First-principles data

Within DFT-PBE, the (0 1 0) surface plane of ordered Zr₀.₅Ti₀.₅Ge (Amm2) (7.7 Å slab) is found to have a density of states within about 0.2 eV of the Fermi level of 0.789 states/eV per atom.

The (1 1 0) surface plane of B2 YIr (4.8 Å slab) was studied in DFT (LDA) (remark: doubtful), where its density of states within about 0.2 eV of the Fermi level equals 0.391 states/eV per atom.

Within DFT-PBE, a neutral As-on-In antisite in BiInAsSb (R3m) (28-atom cell) is found to have a density of states within about 0.4 eV of the Fermi level of 0.515 states/eV per atom.

The (0 1 0) surface plane of Cd₂Zn₂Se₃Te (Cm) (4.2 Å slab) was studied in PET-OMAD-S (machine-learned potential), where its surface energy equals 0.23 J/m².

Within DFT-PBE, Y₂CO (R3̄m) (remark: doubtful) is found to have a density of states within about 0.2 eV of the Fermi level of 0.117 states/eV per atom.

PdTa₂N₃Br₃ (Cm) was studied in PBE+D3(BJ), where its volume equals 18.3 Å³ per atom.

Within MACE-MPA-0 (machine-learned potential), the (0 0 1) surface plane of nickel chromium telluride NiCr₂Te₄ (C2/m) (17.9 Å slab) is found to have a surface energy of 0.80 J/m².

Within SevenNet-l3i5 (machine-learned potential), the hafnium titanium vanadium oxide HfTiV₂O₈ (Pm) is found to have a volume of 17.9 Å³ per atom.